We ran r2SCAN on TiIrCoAl (space group P4mm) and found that its a-axis lattice constant is 3.017 angstrom and its lattice constant c is 5.799 angstrom.
We ran r2SCAN on a neutral Ga-on-Sc antisite (17-fold site) in Sc3Cu6Ga5 (space group C2/m) (28-atom cell) and found that its mean outward NN displacement Δr around the defect is 0.000 angstrom and its displacement d<sub>max</sub> of the most displaced host atom is 0.149 angstrom.
We ran SG4 on Au<sub>3</sub>AgIn<sub>3</sub>Sn (space group Pmm2) and found that its near-Fermi-level density of states (DOS, window half-width ≈ 0.4 eV) is 0.325 states/eV per atom.
We ran HSE12 on a (100) slab of ordered PbSe<sub>0.4</sub>Te<sub>0.6</sub> (space group I4/mmm) (8.9 Å film) (remark: doubtful: it includes the strain energy of another functional's geometry) and found that its E<sub>surf</sub> is 0.21 J/m^2.
We ran LDA on Pb substituting for Ag in Pt3Ag (space group I4/mmm) (20% Pb) and found that its near-Fermi-level density of states (DOS, window half-width ≈ 0.4 eV) is 1.099 states/eV per atom.
When a (11-20) slab of LiAuH<sub>2</sub> (space group R-3m) (14.1 Å film) is calculated with HSE06, the ionization energy is 5.21 eV.
When a manganese substitutional on cobalt (Mn<sub>Co</sub>) in dicobalt boride (space group I4/mcm) (1 in 16) is calculated with r2SCAN (remark: doubtful), the substitution energy is -0.39 eV.
When a (11-20) slab of ordered In<sub>0.5</sub>Ga<sub>0.5</sub>P<sub>0.25</sub>Sb<sub>0.75</sub> (space group P3m1) (8.7 Å film) is calculated with EV93, the electron affinity (EA) is 3.32 eV.
We ran r2SCAN on a neutral tantalum-site vacancy (V<sub>Ta</sub>) in TaPd<sub>6</sub>Al (space group P4/mmm) (32-atom cell, from the pure elements) and found that its ΔE<sub>f</sub> is 2.78 eV.
We ran PET-MAD-S 1.6 (machine-learned potential) on a (100) slab of LaPtGe<sub>3</sub> (space group P2/m) (4.2 Å film) and found that its E<sub>surf</sub> is 1.01 J/m^2.
We ran r2SCAN on neutral rhodium on the antimony site (Rh<sub>Sb</sub>) in RhGaSb (space group F-43m) (24-atom cell, from the pure elements) and found that its ΔE<sub>f</sub> is 1.08 eV.
When a (100) slab of PbClI (space group P4/nmm) (7.1 Å film) is calculated with PBEsol, the E<sub>surf</sub> is 0.17 J/m^2.
We ran OFR2 on Se substituting for O (3-fold site) in β-HfMo2O8 (space group C2/c) (1 in 32) and found that its computed width of the largest electronic gap close to E<sub>F</sub> is 1.531 eV and its computed occupied-unoccupied gap is 1.531 eV.
When TiTaMoIr (space group F-43m) is calculated with HSE06, the computed energy gap is 0.00 eV.
We ran PBEsol on K substituting for Rb in Cs4RbCuO2Se (space group P4/mmm) (1 in 4) and found that its substitution energy is 0.00 eV.
We ran r2SCAN on a lead substitutional on aluminum (Pb<sub>Al</sub>) in Sc<sub>6</sub>Al<sub>2</sub>N (space group Fm-3m) (1 in 8) and found that its a-axis lattice constant is 8.888 angstrom, its average distance from the impurity site to the 12 nearest atoms is 3.199 angstrom and its volumetric strain based on volume per atom is 0.771 %.